In2FeSi (Cm) / r2SCAN meta-GGA / maximum local moment m_max 2.38 Bohr magnetons / μ0M 0.00 T / Fermi-level spin polarization magnitude 0.00 % / magnetic energy difference ΔE = E_other − EFM (lowest-energy other order) -57 meV per magnetic atom
Sr6O14 (C2/m) / r2SCAN meta-GGA (remark: the magnetic order is undecided) / maximum local moment m_max 0.30 Bohr magnetons / μ0M 0.07 T / Fermi-level spin polarization magnitude 100 %
TaCoNaO4 (C2/m) / r2SCAN+U / maximum local moment m_max 2.53 Bohr magnetons / μ0M 0.00 T / magnetic energy difference ΔE = E_other − EFM (lowest-energy other order) -90 meV per magnetic atom
ZrCuSbO5 (Cc) / r2SCAN+rVV10 / maximum local moment m_max 0.62 Bohr magnetons / μ0M 0.00 T / magnetic energy difference ΔE = E_other − EFM (lowest-energy other order) -45 meV per magnetic atom